tetragonal intermetallic PdAu4Ag3(100) surface [I4/mmm], 8.1 Å slab by vdW-DF-cx => work function 4.8 eV
tetragonal O1 Sb2 Sr4(100) surface [I4mm], 12.3 Å slab by SCAN+rVV10 (remark: doubtful) => work function 3.1 eV
rhombohedral intermetallic Sr2RhGa(11-20) surface [R3m], 6.4 Å slab by vdW-DF-cx => work function 2.1 eV
tetragonal intermetallic YHf4Ru5(110) surface [P4/mmm], 9.1 Å slab by HISS => work function 4.2 eV
tetragonal intermetallic WMo2Co2(100) surface [I4mm], 10.8 Å slab by r²SCAN+rVV10 => work function 4.1 eV
orthorhombic Nb3B4 (niobium boride) [Immm], (100) surface, 7.8 Å slab by r²SCAN+SOC => work function 4.0 eV [measured: Nb3B4 (Immm): work function 3.88 eV (extrapolated to 0 K from linear high-temperature dependence)]
Ba2SrZn, (110) film, about 8 Å thick, with La for the outermost Ba by DFT (PBEsol) => work function 2.8 eV
monoclinic intermetallic Ag5Cu2(100) surface [C2/m], 4.7 Å slab by r2SCAN meta-GGA => work function 4.3 eV
FeSi, (110) film, about 14 Å thick, with Mn for the outermost Fe by TASK (remark: doubtful) => work function 4.2 eV
Rh3Pd [I4/mmm], (100) surface, 3.8 Å film by r2SCAN meta-GGA => work function 5.1 eV
intermetallic LaPtPdIn, thin film exposing the (10-10) face, thickness ≈ 8 Å by rev-vdW-DF2 => work function 3.6 eV
hexagonal intermetallic GaAl5(11-20) surface [P-6m2], 4.3 Å slab by r2SCAN meta-GGA (remark: doubtful) => work function 4.2 eV